According to r2SCAN meta-GGA, Ti3W(PO4)6 (R3) has a spin-orbit-corrected cohesive energy E_coh of 5.88 eV per atom. At the r2SCAN meta-GGA level, Na2Cr2HfS6 (C2/m) shows a spin-orbit-corrected cohesive energy E_coh of 4.41 eV per atom. At the r2SCAN meta-GGA level, HfVO4F (C2/m) shows a spin-orbit-corrected cohesive energy E_coh of 6.48 eV per atom. According to r2SCAN meta-GGA, ScTaP2 (R3m) has a spin-orbit-corrected cohesive energy E_coh of 5.84 eV per atom. At the r²SCAN+rVV10 level, IrSF (P3m1) shows a spin-orbit-corrected cohesive energy E_coh of 4.57 eV per atom. According to r2SCAN meta-GGA, CaMg2OsH8 (P-3m1) has a spin-orbit-corrected cohesive energy E_coh of 3.13 eV per atom. According to r2SCAN meta-GGA, NaPtPS4 (I4/mcm) has a spin-orbit-corrected cohesive energy E_coh of 3.70 eV per atom. At the r2SCAN meta-GGA level, LaHfNbO6 (P-31c) shows a spin-orbit-corrected cohesive energy E_coh of 7.18 eV per atom. At the r²SCAN+rVV10 level, C22H10N8PtS8 (P-1) shows a spin-orbit-corrected cohesive energy E_coh of 5.15 eV per atom. At the r2SCAN meta-GGA level, K2Os(OH)6 (P-1) shows a spin-orbit-corrected cohesive energy E_coh of 3.95 eV per atom. At the r²SCAN+rVV10 level, PtF4 (P2/c) shows a spin-orbit-corrected cohesive energy E_coh of 3.24 eV per atom. According to r²SCAN+rVV10, C3H20Cl2N2O5Pt (P-1) has a spin-orbit-corrected cohesive energy E_coh of 3.70 eV per atom. According to r2SCAN meta-GGA, Hf3O3N2 (Cmc2_1) has a spin-orbit-corrected cohesive energy E_coh of 7.42 eV per atom. According to r2SCAN meta-GGA, LiSc2TaN4 (Fmm2) has a spin-orbit-corrected cohesive energy E_coh of 6.25 eV per atom. According to r2SCAN meta-GGA, Na2PtH6 (Fm-3m) has a spin-orbit-corrected cohesive energy E_coh of 2.81 eV per atom. According to r2SCAN meta-GGA, Cu3TaNbO8 (P1) has a spin-orbit-corrected cohesive energy E_coh of 5.64 eV per atom.